DFT results

Crystal	Space group	Method	Remark	Energy of formation [eV per atom]
GeHfO8Zn4	C2/m	hybrid DFT (HSE06)	doubtful: it includes the strain energy of another functional's geometry	-2.01